| crystal | space group | system | theory | remark | m_e* [m₀] |
|---|---|---|---|---|---|
| Mg₂CdZnO₄ | P4/mmm | - | DFT-LDA | doubtful: the gap is so narrow that the bands may be inverted | 0.22 |
| NaScTe₂ | I4/mcm | at 1 gigapascals | DFT (PBEsol) | - | 0.59 |
| ScGaIn₂O₆ | R3 | +3.6% shear deformation between [11-20] and [0001] | DFT (PBE) | - | 0.28 |
| cubic perovskite KCdF₃ | - | at 6 gigapascals | DFT (PBEsol) | - | 0.45 |